First-principles data

RPBE//rev-vdW-DF2 predicts that CH₂CHCHO(ads) → CH₂CHCO(ads) + H(ads) on the Ru(0001) surface (remark: not checked against measurements) has a reaction energy with each species adsorbed separately of -0.29 eV.

RPBE//r2SCAN+rVV10 gives the reaction AlMe3 → AlMe2* + Me* (AlMe3 = trimethylaluminium) on clean Mo(110) (1.12 nm² cell) (remark: not checked against measurements) a ΔE, separated reactants → adsorbed products of -1.15 eV.

ωB97M-V//r2SCAN+rVV10 gives the reaction O-H* + O-Mo(NtBu)2(NMe2)* → (O)2Mo(NtBu)2* + HNMe2 (later ligand exchange; following O-H* + Mo(NtBu)2(NMe2)2 → O-Mo(NtBu)2(NMe2)* + HNMe2; the grafted Mo is bonded to one O of the surface) on amorphous SiO2 with 4.1 OH per nm² (1.45 nm² cell) (remark: not checked against measurements; may be largely strain; one patch of a glass that a learned potential made) a reaction energy including product desorption of 0.66 eV, a reaction energy to the adsorbed products, before desorption of -0.11 eV and a desorption energy of the gas-phase product of 0.77 eV.

RPBE//rev-vdW-DF2 predicts that the reaction N2H4* → NH2NH* + H* on Ir(111) (remark: not checked against measurements) has a reaction energy with each species adsorbed separately of -0.24 eV.